Calculated properties

formula, space group, theory, interband imaginary permittivity ε″ at 0.5 eV, interband imaginary permittivity ε″ at 0.75 eV, interband imaginary permittivity ε″ at 1 eV, interband imaginary permittivity ε″ at 1.25 eV, interband imaginary permittivity ε″ at 1.5 eV, interband imaginary permittivity ε″ at 2 eV
Li2PtP, R3m, r²SCAN, 0.02, 0.49, 4.0, 17, 10, 5.4